Calculated properties

H penetration TS at ZrSi₂(021) (Si-terminated), axes c < a < b, the most weakly bound atom of an adsorbed layer of 9.8 H atoms/nm² (6 per cell), with the others left on the surface, between its most stable site on the surface and that up to 2.58 Å deep; rev-vdW-DF2; H vibrational frequency (lower of two transverse modes, frozen lattice): 826 1/cm; H local vibrational mode (LVM) frequency, higher of two normal to the migration path, host frozen: 1355 1/cm
transition state for diffusion of H into the Si/Ti-terminated C54-TiSi2(131) surface, axes a < b < c, 1.4 H atoms/nm², between its most stable site up to 2.15 Å deep and that 2.15 to 4.3 Å deep; rev-vdW-DF2; H vibrational frequency (lower of two transverse modes, frozen lattice): 590 1/cm; H local vibrational mode (LVM) frequency, higher of two normal to the migration path, host frozen: 1137 1/cm
saddle point for H migration into the Mo(111) surface, H at 1.9 at./nm², between its strongest binding sites 0 to 2.15 Å and 2.15 to 4.3 Å under the surface; rev-vdW-DF2; H vibrational frequency (lower of two transverse modes, frozen lattice): 1272 1/cm; H local vibrational mode (LVM) frequency, higher of two normal to the migration path, host frozen: 2030 1/cm